Q: What does optB88-vdW//r2SCAN+rVV10 give for the reaction Ru(acac)3 → C15H20O6Ru* + H* (by C-H scission; Ru(acac)3 = tris(acetylacetonato)ruthenium) at a full inhibitor layer of acetic acid (bound by AcOH → C2H3O2* + ½ H2; 7.6 per nm²), less one molecule per cell, on clean Ru(0001) surface (1.57 nm² of surface per supercell) (remark: not checked against measurements)?
A: The transition-state energy (relative to the separated reactants) is 0.22 eV, the activation barrier (from the adsorbed state) is 1.60 eV, the shift of the transition-state energy by the inhibitor (inhibited less uninhibited surface, each at its best site) is 2.94 eV and the reaction energy (from the separated reactants to the adsorbed products) is -0.14 eV.

Q: What does optB88-vdW//r2SCAN+rVV10 give for the reaction [C2H5O]* + Mo(cht)(CO)3 → [C2H5O]Mo(cht)(CO)2* + CO (Mo(cht)(CO)3 = tricarbonyl(cycloheptatriene)molybdenum) at a full inhibitor layer of ethanol (bound by EtOH → C2H5O* + ½ H2; 6.7 per nm²), less one molecule per cell, on bare W(110) (1.48 nm² cell) (remark: not checked against measurements; from a constrained structure, not a true saddle; other bonds change too; the reference layer relaxed to a lower form; the top is only an upper limit; the top may be a constrained point on the way into the layer)?
A: The transition-state energy (relative to the separated reactants) is 1.31 eV.